Simulation summary

ScCu₂Ga₄ (R-3m, #166) | HSE12s | calculated band gap Eg 0.00 eV
FeRhCoSi (F-43m, #216), +2% uniaxial deformation along [001] | MACE-MPA-0 (machine-learned potential) | lowest Γ-point phonon frequency excluding acoustic modes (imaginary reported as negative) 166.3 cm⁻¹
GaTaO₄ (C2/m, #12) | r2SCAN (remark: doubtful) | harmonic average of the effective mass of holes over crystal directions 2.639 m_e
Gd₃As₂Bi (P-3m1, #164) | r2SCAN | magnetic moment per atom 3.51 μ_B/atom